formula  space group  case  functional  remark  result
Zn₅Ga₅SbAs₄S₅  Pmm2  -  r2SCAN  -  theoretical E_g^dir 0.50 eV
Pb₄Hf₃TiO₁₂  R3  -  r2SCAN  -  E_form -2.70 eV per atom
Ag₃PbGe₂Si₂P₆  Fmm2  -  HSE06  -  theoretical E_g^dir 0.98 eV
TlNbI₃Br₃  R3  -  r2SCAN+rVV10  -  E_form -0.77 eV per atom
cristobalite-type boron arsenate  -  -  HSE06  -  theoretical VBM–CBM gap 6.86 eV
Ti₇NbN₈SBr₇  P4mm  -  r2SCAN  -  total magnetic moment per atom 0.00 Bohr magnetons per atom
Ba₄PtTe  R-3m  -  anisotropic Eliashberg theory in r2SCAN  -  anisotropic Eliashberg T_c (r2SCAN) 0.0 K
LaAcO₂Te  I4mm  -  DD-r2SCANH with spin-orbit coupling  -  DD-r2SCANH minimum direct gap minus fundamental gap 0.10 eV
ZrRuRhGa  F-43m  gap: HSE06, wavelength: 365, period: 100, width: 30, height: 150  Meep, on r2SCAN  -  extinction ratio of the wire grid at 365 nm 53.7 dB; optical transmission through the wire-grid polarizer (WGP) at 365 nm 57 %
ScHf₃C₄  Pm-3m  -  r2SCAN  -  average volume per atom 12.5 Å³/atom
Zr₄Mo₃Re₃Tc₂  P-6m2  -  r2SCAN  -  theoretical density 11.05 g/cm3; formation energy with respect to competing phases 28 meV per atom; cohesive energy per atom 6.47 eV per atom; density of states at the Fermi energy 0.96 per eV per atom
Mg₇Ti₉N₁₆  P-42m  -  r2SCAN  -  average volume per atom 9.6 Å³/atom
Nb₃N₄  Pm-3m  -  r2SCAN  -  average volume per atom 11.3 Å³/atom
TlSe  I4/mmm  -  r2SCAN  -  RMS Fermi velocity v_F,rms 10.34 10⁵ m/s; plasma frequency ω_p along a 7.21 eV; intraband plasma frequency for b-axis polarisation 7.21 eV; intraband plasma frequency for c-axis polarisation 2.88 eV
ZnAl₄As₄S  R3m  -  r2SCAN  -  bulk modulus B 75 GPa
BaGa4Te7  Pmn21  temperature: 300  r2SCAN  -  phonon thermal conductivity κ_ph in the direction where it is highest, from the Boltzmann equation with r2SCAN at 300 K 0.70 W/(m·K); Tr(κ_L)/3 of the isotopically pure material at 300 K (BTE, r2SCAN functional) 0.58 W/(m·K); 4ph scattering rate Γ_4ph normalised by the total rate for heat-carrying modes at 300 K (BTE with r2SCAN force constants) 18.9 %; mean free path above which phonons carry half of the heat at 300 K (Boltzmann transport, r²SCAN) 15.7 nm; lattice thermal conductivity κ_a at 300 K from r2SCAN BTE calculations 0.38 W/(m·K); b-axis κ_l at T = 300 K obtained by solving the BTE with the r²SCAN functional 0.70 W/(m·K)
scandium tantalate (ScTaO₄)  P-42₁m  -  r2SCAN  -  E_form -3.46 eV per atom
fergusonite yttrium niobate  C2/c  -  HSEsol  -  total magnetic moment per atom 0.00 Bohr magnetons per atom
CsSmHgTe₃  Cmcm  -  r2SCAN+rVV10  4f levels left out  theoretical VBM–CBM gap 1.28 eV
HfZr2Ta2O11  Pnna  -  HSE06  -  theoretical E_g^dir 4.82 eV
NaPd3HgPb4  P6/mmm  -  r2SCAN  -  frequency of the highest optical mode at q = 0 neglecting LO–TO splitting 201 1/cm; frequency of the lowest-lying optical mode 28 1/cm; vibrational frequency of sodium moving in phase with its own copies 78 1/cm
TaWO₂F₄  I4/m  -  r2SCAN+U  -  maximum local magnetic moment 1.37 Bohr magnetons; magnetic polarization J 0.00 T; energy of the lowest non-ferromagnetic order relative to the ferromagnetic state -35 meV per magnetic atom
ScTe  Fm-3m  -  r2SCAN+rVV10  -  plasma frequency ω_p along a 5.19 eV; intraband plasma frequency for b-axis polarisation 5.19 eV; intraband plasma frequency for c-axis polarisation 5.19 eV; maximum plasma frequency over all directions 5.19 eV
PtSnSe  R3  (10-11)-oriented surface  r2SCAN+rVV10  -  surface formation energy 1.09 J m⁻²